Crystal & Symmetry & Case & Method & D(E) averaged from about 0.2 eV below to about 0.2 eV above EF [states/eV per atom] \\
\hline
Au3Cd2 & I4/mmm & on the lattice of Au3Ag2 & mBEEF & 0.278 \\
HfZrNb2Si2 & No. 107 & - & vdW-DF-cx & 0.484 \\